Formula & Space group & Case & Functional & Result \\
\hline
Ba2SnTe2F2 & P-4m2 & 119Sn Mössbauer spectrum & r²SCAN+rVV10 & isomer shift (IS) at the Sn site relative to CaSnO3 or SnO2 3.79 mm/s; nuclear quadrupole splitting of Sn 0.29 mm/s; main component V_zz of the EFG tensor at Sn -3.51 ×10²¹ V/m²; EFG asymmetry parameter η at the Sn site 0.00 \\
Sc5Pt4In & P4/mmm & - & r2SCAN & mean atoms-in-molecules (AIM) charge on Sc 1.63 e; mean atoms-in-molecules (AIM) charge on Pt -1.76 e; mean atoms-in-molecules (AIM) charge on In -1.12 e \\
Al2SbSe4 & P4/nnc & - & r²SCAN + spin-orbit coupling & energy separation of the spin-split valence bands 0.00 meV; spin-splitting coefficient α_VB 0.00 eV Å; spin splitting of the conduction band 0.00 meV; spin-splitting coefficient α_CB 0.00 eV Å \\
CaLaPd2Al4 & Amm2 & - & r2SCAN & C_abs/V of a small sphere in water (400–700 nm) 19 μm²/μm³; C_abs/V of a small sphere in water (700–1350 nm) 7.0 μm²/μm³ \\
La3Au3Sb4 & I-43d & - & r²SCAN+rVV10 & Sb 5s orbital occupancy per atom 1.6; Sb 5s-band center vs. VBM (occupied states) -8.98 eV; Sb 5p orbital occupancy per atom 3.7; Sb 5p-band center vs. VBM (occupied states) -2.29 eV \\
C4H16N2O8S2Zn & C2/m & - & HSE06 & computed smallest direct gap 6.86 eV; computed band gap including spin-orbit coupling 6.83 eV \\
olivine iron germanium sulfide & - & - & r2SCAN & shear elastic modulus 30.0 GPa; Young's modulus 78.3 GPa; Poisson ratio 0.31; crystallographic density D_x 3.96 g/cm^3; bulk modulus 66.8 GPa; A_U 0.32 \\
SrNiF4 & Cmcm & - & r²SCAN+U & modulus of the nickel nuclear quadrupole coupling e²Qq/h 12.4 MHz; highest Ni NQR frequency 6.19 MHz \\
ordered Hf0.25Zr0.75C & Pm-3m & - & r2SCAN & Drude plasma energy ħΩ_p 2.91 eV; square root of the mean-square Fermi velocity 5.90 ×10⁵ m/s; interconnect figure of merit ρλ 36.7 ×10⁻¹⁶ Ω m² \\
Cs8Ga11Cl & R-3c & - & r2SCAN & hole eff. mass (ab plane) 3.9 m_0; hole effective mass along [001] 2.6 m_0 \\
HfZr4C4 & I4/m & - & r2SCAN & formation energy from the elements -0.94 eV per atom \\
Dy3Os & Pnma & - & r2SCAN & interband imaginary permittivity ε″ at 3 eV 16; interband imaginary permittivity ε″ at 5 eV 6.5 \\
La2ScPd3Ge4 & P-4m2 & - & r2SCAN & second-order elastic constant C11 152 GPa; second-order elastic constant C12 70.2 GPa; second-order elastic constant C13 86.2 GPa; second-order elastic constant C33 145 GPa; second-order elastic constant C44 49.0 GPa; second-order elastic constant C66 34.1 GPa \\
Sc4Mg3Sn & R-3m & - & r2SCAN & DOS at the Fermi level (SOC included) 0.68 per eV per atom \\
Y2Ni2Ga & Cmmm & - & r2SCAN & Y 4d orbital occupancy per atom 2.1; occupied Y 4d band centre relative to E_F -2.27 eV; Ni 3d orbital occupancy per atom 8.9; occupied Ni 3d band centre relative to E_F -1.93 eV; Ga 4s orbital occupancy per atom 1.2; occupied Ga 4s band centre relative to E_F -6.33 eV \\
ZrGaAl6 & Cmmm & - & r2SCAN & ρλ figure of merit along the worst transport axis 16.3 ×10⁻¹⁶ Ω m² \\
Cu2FeInS4 & I-42m & - & r2SCAN & avg. spin mag. moment per Fe (own + induced) 4.78 μ_B \\
Rb2CaUSe4 & P2/m & - & HSE06 & computed smallest direct gap 2.51 eV \\
TlBi2NiO6 & R3 & - & r²SCAN+U & N_v at room temperature 7.3e+20 cm⁻³; splitting between the top valence band and the next same-spin band 0.18 eV; absolute energy difference between the majority- and minority-spin VBMs 0.14 eV \\
BaYAu & P4/nmm & - & r2SCAN & color coordinate L* 73; CIE 1976 a* coordinate 1; b* coordinate in CIELAB colour space -4; CIELAB chroma C* 4 \\
Sr7Mn7O20 & P2/m & - & r²SCAN+U & formation energy from the elements -2.54 eV per atom \\
LaAuSnS & R-3m & - & r²SCAN+rVV10 & ⟨ε_2^inter⟩ (800–2500 nm) 14 \\
Sc3MnRu4 & P4/mmm & - & r2SCAN & minimum Mn–Ru interatomic distance 2.63 Å; minimum Sc–Ru interatomic distance 2.73 Å \\
Li4RhSnO6 & C2 & - & r2SCAN & O 2p orbital occupancy per atom 5.1; O 2p-band center vs. VBM (occupied states) -3.20 eV \\
C2H5N3O4S2 & P212121 & - & r²SCAN+rVV10 & formation energy from the elements -0.58 eV per atom \\
AcRh2Al5 & Immm & - & r2SCAN & reflectance at 450 nm 48 %; reflectance at 550 nm 50 %; reflectance at 633 nm 54 %; reflectance at 650 nm 57 % \\
Cs2SnVBr6 & Fm-3m & - & r²SCAN+U+rVV10 & net magnetization 0.00 Bohr magnetons per atom \\
TiRuIrIn & F-43m & - & r2SCAN & bulk modulus B 224 GPa \\
C13H16N2O2S & P-1 & - & r²SCAN+rVV10 & shear elastic modulus 6.2 GPa; Young's modulus 16.3 GPa; Poisson ratio 0.31; crystallographic density D_x 1.42 g/cm^3; bulk modulus 11.3 GPa; A_U 9.8 \\
Rb3Ag2NiCl9 & P-3m1 & - & r²SCAN+U+rVV10 & mean Bader atomic volume of rubidium 26.9 Å^3; mean Bader atomic volume of silver 15.6 Å^3; mean Bader atomic volume of nickel 9.9 Å^3; mean Bader atomic volume of chlorine 27.7 Å^3 \\
C9H6O3W & P21/m & - & r²SCAN+rVV10 & W 5d orbital occupancy per atom 5.0; W 5d-band center vs. VBM (occupied states) -1.86 eV; H 1s orbital occupancy per atom 0.7; H 1s-band center vs. VBM (occupied states) -6.72 eV; C 2p orbital occupancy per atom 2.7; C 2p-band center vs. VBM (occupied states) -5.55 eV \\
AgZnIrF6 & P-31c & - & r2SCAN & second-order elastic constant C11 98.8 GPa; second-order elastic constant C12 64.6 GPa; second-order elastic constant C13 45.9 GPa; second-order elastic constant C33 47.1 GPa; second-order elastic constant C44 15.9 GPa; second-order elastic constant C15 4.4 GPa \\